Computed values

GGA-PBEsol predicts that the (110) surface of antifluorite dipotassium oxide (4.5 Å film) has a surface energy σ of 0.29 J/m2.
r²SCAN gives the (11-20) surface of Nb3VN4 [P-6m2] (5.8 Å film) (remark: doubtful: it includes the strain energy of another functional's geometry) a surface energy σ of 2.65 J/m2.
PET-OMat-S (machine-learned potential) gives the (0001) surface of Ni-In compound Ni2In3 [P-3m1] (5.4 Å film) a surface energy σ of 0.86 J/m2.
r²SCAN predicts that the (11-20) surface of CaMn2PAs [P3m1] (3.7 Å film) (remark: doubtful: it includes the strain energy of another functional's geometry) has a surface energy σ of 0.84 J/m2.